{"compound": "Sn4CuAu2", "space_group": "No. 12", "system": "neutral copper antisite on the tin site (Cu_{Sn}) (5-fold site), calculated in a cell of 28 atoms", "method": "HSE06", "DOS within ~0.4 eV of EF [states/eV per atom]": 0.336}
{"compound": "Nb2BGe", "space_group": "No. 194", "system": "neutral germanium vacancy (V_{Ge}), vs. pure elements, 32 atoms/cell", "method": "r2SCAN", "remark": "doubtful", "E_form [eV]": 2.49}
{"compound": "AuPt3", "space_group": "No. 221", "system": "copper incorporated on the gold sublattice (Cu_{Au}), substituted fraction x = 1/8", "method": "r2SCAN", "lattice parameter a [Å]": 3.971, "average distance from the dopant site to its 12 nearest neighbors [Å]": 2.758, "volume change per atom [%]": -1.053}
{"compound": "SnRuMnTi", "space_group": "No. 216", "system": "zinc incorporated on the manganese sublattice (Zn_{Mn}), substituted fraction x = 1/8", "method": "PBEsol", "lattice parameter a [Å]": 6.164, "average distance from the dopant site to its 8 nearest neighbors [Å]": 2.716, "volume change per atom [%]": 0.877}
{"compound": "MoW3S2Se6", "space_group": "No. 156", "system": "bromine incorporated on the sulfur sublattice (Br_{S}) (next to 3 Mo), x_Br = 25%", "method": "optB88-vdW", "theoretical gap between the highest occupied and lowest unoccupied levels [eV]": 0.000}
{"compound": "AlCo2Si2", "space_group": "No. 164", "method": "HSE06", "remark": "doubtful: it includes the strain energy of another functional's geometry", "enthalpy of formation [eV/atom]": -0.36}
{"compound": "Hg4SSe3", "space_group": "Amm2", "method": "PBEsol+D3(BJ)", "theoretical energy band gap [eV]": 0.00}
{"compound": "Sn2Sr3O7", "space_group": "No. 63", "system": "copper incorporated on the tin sublattice (Cu_{Sn}), substituted fraction x = 1/4", "method": "PBEsol", "remark": "doubtful: the cell's symmetry or starting geometry may have kept it from a lower structure", "substitution energy [eV]": 5.30}